VAl [P4/mmm, no. 123], (110) surface plane, t_film = 15.1 Å / PBE / electronic density of states near the Fermi level (within about 0.2 eV): 0.750 states/eV per atom
W2NiAl5 [P4/mmm, no. 123], point defect Al_W⁰ (next to 8 Al and 4 Ni), 32-atom host supercell / PBE / electronic density of states near the Fermi level (within about 0.4 eV): 0.391 states/eV per atom / maximum site-projected spin moment: 0.001 μB
C14 ZrMn2 [P63/mmc, no. 194], (10-10) surface plane, t_film = 4.2 Å / PBEsol / net spin moment: 1.0 μ_B/atom
Al3InP2O10 [P1, no. 1] / r2SCAN / cell volume per atom: 10 Å³/atom